{"formula": "Be₂Ge₂As₃P", "sg": "Pm", "xc": "AM05", "remark": "doubtful: it includes the strain energy of another functional's geometry", "mixing enthalpy with respect to R3m BeGeAs₂ and R3m BeGeP₂ [meV per atom]": 1.939}